Computed values

amorphous indium zinc oxide with an atomic In:Zn ratio of 2:1, O atom (bonded to 3 In and 1 Zn; 3.36 Å from the defect) at an O vacancy (charge +2; the missing O was bonded to 3 In and 1 Zn; nearest metals Zn at 1.9 Å, In at 2.1 Å, In at 2.4 Å, In at 2.9 Å and In at 3.3 Å); DFT (r2SCAN) (remark: not checked against measurements; a learned potential made the glass; includes a lasting rearrangement of the glass; without the cell's charged background, about 0.2 eV higher per unit of positive charge; with the core hole its sign may differ); initial-state oxygen 1s core-electron binding energy minus its mean value in the film without defects: -0.14 eV; O 1s binding energy shift in the initial-state approximation, relative to the same atom without the defect: 0.10 eV
amorphous InGaZnO4 of low density (4.75 g/cm³), O atom (of a hydroxyl; neighbours Ga at 1.94 Å (which has 4 O), Zn at 2.07 Å (4 O), Zn at 2.44 Å (5 O); H at 0.990 Å; 0.99 Å from the defect) at interstitial H (charge -1; as a hydroxyl; nearest metals Ga at 2.4 Å, Ga at 2.5 Å, Zn at 2.5 Å, Zn at 3.2 Å and In at 3.4 Å); LAK on r²SCAN geometries (remark: such values missed their lab check; a learned potential made the glass; metals trap two of the electrons, and in HSE06 such forms are almost never as stable as charge +1; includes a lasting rearrangement of the glass); ¹⁷O quadrupole coupling C_Q (eQV_zz/h): -4.67 MHz; quadrupolar asymmetry parameter ηQ: 0.77
wurtzite-structure AlN containing 8.33 at.% strontium and 8.33 at.% zirconium relative to total cations, zero stress, one Al40Sr4Zr4N48 special quasirandom structure (SQS), single-domain; DFT-PBEsol (remark: not checked against measurements); stress-form piezoelectric constant (e33): 1.59 C/m2; stress-form piezoelectric constant (e31): -0.62 C/m2; stress-form piezoelectric constant (e15): -0.41 C/m2; effective thin-film piezoelectric coefficient e31,f: -1.27 C/m2
CF2I⁻ formation by electron attachment to gas-phase CF3I with loss of a neutral fluorine atom; PBE0-D3(BJ)//ωB97X-D3(BJ) (remark: not checked against measurements); thermochemical reaction threshold ΔE(0 K): 2.72 eV
SiO2 on Si(001) under 1.5% biaxial tension, O atom (bonded to 2 Si at 1.61 to 1.68 Å with an angle of 131°; 3.1 Å from the defect's centre; 1.4 Å into the amorphous SiO2 from the interface) at a Si dangling bond (backed by three Si, a centre of the Pb family) (charge -1; 0.7 Å into the Si from the interface) in a stack; HSE06 ΔSCF (remark: atoms' shifts narrowly missed their lab check; one small model of the interface); ΔBE (O 1s, same atom, with defect minus without): -0.72 eV
β-Si3N4(0001) with surface densities of 6.0 nm⁻² for NH2 and 6.0 nm⁻² for NH, band of the antisymmetric N-H stretch of weakly hydrogen-bonded NH2 bonded to Si (2 modes per cell) at the reacting site before the step N-H* + SiMe3Cl → N-SiMe2Cl* + CH4, A_cell = 1.5 nm²; DFT-PBEsol (remark: not checked against measurements; rough, from few k-points); per-cell infrared absorption intensity summed over x and y in the surface plane: 73 km/mol
bare (-111) surface of monoclinic HfO2, F atom (bonded to 3 Hf of the surface) of reacted F2 (split into 2 × F (on Hf)), adsorbate coverage of 0.76 per nm²; r²SCAN ΔSCF on r²SCAN+rVV10 geometries (remark: its lab check passed, but had no case like this; other products may be lower); F 1s binding energy (referenced to the vacuum level of the adsorbate-free surface, calibrated to one measured line): 689.30 eV
2H-aluminum nitride, complex of an O atom occupying a N lattice site and a H interstitial, charge +1, spin 1/2, about Cs symmetry, nucleus: H with 3 Al at 1.96 to 2.02 Å and 3 N at 2.08 to 2.14 Å, part of the defect and with the most spin; DD-PBE0 on HSE06 geometries (remark: this charge is never the stable one); isotropic ¹H HFCC a_iso: 1108 MHz; axial component b of the ¹H hyperfine tensor (with A∥ = a + 2b): 2.60 MHz; ∫(ρ↑ − ρ↓) dV over the atom's Voronoi cell: 0.526 electrons
cubic titanium monocarbide, Ge atom occupying a Ti lattice site; DFT-PBEsol (remark: not checked against measurements); defect relaxation volume: 0.8 Å³; formation energy sensitivity to equibiaxial tensile strain in the (001) plane, ∂E_form/∂ε: -21 meV/%; dE_f/dε (uniaxial stress ∥ [100], tensile ε > 0): -9 meV/%
SiO2 on Si3N4 (model 2), N atom (bonded to 3 Si at 1.68 to 1.73 Å; 6.8 Å into the amorphous Si3N4 from the interface) in a stack; PBEsol ΔSCF on HSE06 geometries (remark: atoms' shifts narrowly missed their lab check; one small model of the interface); nitrogen 1s binding energy minus its average over the interior of the amorphous Si3N4 layer: -0.03 eV; ΔEB(N 1s, initial state) relative to the amorphous Si3N4 interior mean: -0.07 eV; electronic relaxation contribution to the N 1s BE shift from the average over interior nitrogen atoms of the amorphous Si3N4: 0.04 eV
phosphorus interstitial in the subsurface region of Rh(110), P in its lowest-energy position at 2.15–4.3 Å depth, 1.6 atoms nm⁻²; RPBE on rescaled rev-vdW-DF2 geometries (remark: the same calculation in rev-vdW-DF2 missed its lab check on pure metals; metastable, as a structure with a displaced host atom lies lower); P absorption energy E_abs referenced to gas-phase PH3 − 3/2 H2 (negative values are exothermic): 0.91 eV; energy relative to the adsorbed state P*: 3.09 eV
diamond-cubic germanium (Fd-3m), Ti interstitial, spin state with total moment 2 μB for defect charge +2 and 3 μB for defect charge +1; DD-r²SCAN (remark: such values missed their lab check); vertical photoluminescence energy for electron capture at charge +2: 0.59 eV; vertical excitation energy from the VBM to the defect level, initial charge state +2: 0.11 eV
fully strained (unrelaxed in-plane) epitaxial Al layer on Ag(110); r²SCAN+rVV10 (remark: this method missed its lab check on wetting); formation energy per atom of monolayer 1 relative to the unstrained bulk metal (negative = wetting): -0.13 eV; energy cost per atom of growing monolayer 2 from strain-free bulk metal: 0.04 eV; energy cost per atom of growing monolayer 3 from strain-free bulk metal: -0.12 eV; surface energy change Δγ at 1 ML, with the film metal referenced to its bulk: -0.18 J m⁻²; mean adatom binding energy in the first ML, gas-phase atom reference (positive = bound): 3.87 eV; energy per atom to bury the first monolayer beneath the top substrate layer: 0.00 eV
amorphous-like RuO2 layer on Ru(0001) with 3.8 surface OH per nm² (modelling Ru's native oxide), TiCl4 adsorbed, at a gas pressure of 10 Pa, in a 1.57 nm² simulation cell; transition-state theory on optB88-vdW//r²SCAN+rVV10 (remark: not checked against measurements; a structure isn't fully relaxed; its electronic state is in doubt; one patch of a glass that a learned potential made; the reference surface relaxed to a lower form); log10 of the fractional coverage of physisorbed or chemisorbed intact molecules in equilibrium with the gas at 250 °C, not counting reactions: 0.0
BN (F-43m), Co on B's site; hybrid DFT (HSE06) (remark: this method missed its lab check); lowest stable net charge: -1 e
CH3OH on CsCl-structured RuSi(110), mixed Ru/Si termination; detailed balance with unit sticking on r²SCAN+rVV10//rev-vdW-DF2 (remark: the same calculation in rev-vdW-DF2 missed its lab check on binding energies); log10 of the rate constant for desorption in s⁻¹ at 200 °C: 9.2; log10 of the rate constant for desorption in s⁻¹ at 300 °C: 10.4; log10 of the rate constant for desorption in s⁻¹ at 400 °C: 11.1